Y4PdAg2Ga(10-10) surface (space group No. 166) (film 7.2 angstroms in thickness) was studied in r2SCAN, where its average nearest-neighbor distance ⟨d_NN⟩ equals 2.950 Å, its film thickness (nucleus to nucleus) equals 5.832 Å and its shortest interatomic distance equals 2.775 Å.

CoPt3(100) surface (space group No. 139) (film 7.6 angstroms in thickness) was studied in r2SCAN, where its average nearest-neighbor distance ⟨d_NN⟩ equals 2.647 Å, its film thickness (nucleus to nucleus) equals 5.787 Å and its shortest interatomic distance equals 2.624 Å.

Ca2Mg3La(110) surface (space group No. 123) (film 11.0 angstroms in thickness) was studied in r2SCAN, where its average nearest-neighbor distance ⟨d_NN⟩ equals 3.343 Å, its film thickness (nucleus to nucleus) equals 8.488 Å and its shortest interatomic distance equals 3.312 Å.

The (010) surface of V2Ru2Ga (space group Cmcm) (10.6 Å film) was studied in r2SCAN, where its average nearest-neighbor distance ⟨d_NN⟩ equals 2.561 Å, its film thickness (nucleus to nucleus) equals 8.463 Å and its shortest interatomic distance equals 2.540 Å.